First-principles data

formula & system & functional & remark & largest Hirshfeld spin of one atom, on N (charge state -1) [μB] \\
\hline
O-site N with added F close to the a-Al$_2$O$_3$/a-InGaZnO$_4$ interface & 2.5 Å into the amorphous InGaZnO4 from interface 1 & hybrid DFT (HSE06) & one site in one model & 0.79 \\